Calculated properties

According to DFT-HSE06, PbMg₇S₆Se₂ (P3m1) has a conduction-band effective mass of 1.17 m_e. According to HISS, CoCu5Al4 (P3m1) has a calculated energy gap of 0.0 eV. At the PBEsol+SOC level, Fe₂Pt₇ (Fmmm) shows a D(E) averaged from about 0.2 eV below to about 0.2 eV above E_F of 0.862 states/eV per atom, a largest atomic spin magnetic moment of 3.033 μB and a largest single-atom μ_orb (magnitude) of 0.063 μB. At the DFT-r2SCAN level, CoRh₄ (I4/m) (lattice parameters set to IrRh₄ values) shows an elastic stiffness coefficient c13 of 168.6 GPa, an elastic stiffness coefficient c33 of 307.7 GPa, an elastic stiffness coefficient c44 of 141.7 GPa, a largest atomic spin magnetic moment of 2.314 μB, a Poisson's ratio from the Hill-averaged bulk and shear moduli of 0.276 and a longitudinal wave speed c_L in a polycrystal of 5.377 km/s. At the DFT-PBEsol level, Pt8Ge (I4/mmm) (on the lattice of Ru8Ge) shows a D(E) averaged from about 0.2 eV below to about 0.2 eV above E_F of 0.857 states/eV per atom. According to SevenNet-l3i5 (machine-learned potential), anti-CdI2-type tantalum hemicarbide (shear strain of +1.12% between the [1-100] and [0001] directions) has a total energy per atom referenced to zero strain of 0.493 meV per atom and a stress in shear of 0.998 GPa. According to DFT-PBEsol, ordered Pd₂In₀.₅Ga₂.₅ (Cm) has a D(E) averaged from about 0.2 eV below to about 0.2 eV above E_F of 0.292 states/eV per atom. According to DFT-HSE06, Ga7P6Sb (R3m) has a calculated energy gap of 0.6 eV. At the rev-vdW-DF2 level, TaSiGe (P3₁12) (remark: doubtful: the average over energy may be far from the value at the Fermi level itself, and can even change the other way) shows a D(E) averaged from about 0.2 eV below to about 0.2 eV above E_F of 0.365 states/eV per atom. According to HSEsol, C₆N₆O₃ (P2₁/c) (external pressure of 6 GPa) has a calculated min. direct gap of 4.713 eV. According to DFT (LDA), MnGeCl₄ (C2/m) has a calculated energy gap of 1.7 eV. According to DFT-PBEsol, CrNbCN (P4/mmm) ((001) in-plane biaxial strain of +2.4%, no out-of-plane cell relaxation) has an average nearest-neighbour interatomic distance of 2.095 Å, a shortest C–X distance (X in the first shell) of 2.095 Å and a maximum first-shell C–neighbour separation r_max of 2.227 Å.